r2SCAN predicts that an O atom (bonded to 1 In, 1 Ga and 1 Zn; 3.81 Å from the defect) at interstitial H (charge +1; as a hydroxyl; nearest metals Ga at 2.4 Å, In at 2.7 Å, Ga at 2.8 Å, Zn at 2.9 Å and Ga at 2.9 Å) in amorphous InGaZnO4 of low density (5.53 g/cm³) (remark: such values missed their lab check; a learned potential made the glass) has a NQCC C_Q for ¹⁷O of -4.54 MHz and a quadrupolar asymmetry of 0.69.